{"compound": "a-SiO₂ at a surface coverage of 4.1 OH/nm²", "system": "reaction O-H* + O-La(C5H5)2* → (O)2La(C5H5)* + CpH (later ligand exchange; following O-H* + LaCp3 → O-La(C5H5)2* + CpH; the grafted La is bonded to one O and two OH of the surface), A_cell = 1.45 nm²", "method": "r2SCAN+rVV10", "remark": "one patch of a glass that a learned potential made", "slab HOMO energy vs. vacuum after reaction (any gas-phase product removed) [eV]": -6.12, "energy of the slab's lowest unoccupied state relative to the vacuum level after reaction and removal of any gas-phase product [eV]": -2.18, "outward dipole moment change Δμ per cell after the reaction step, relative to the surface before it, excluding any gas-phase product [e Å]": -0.15}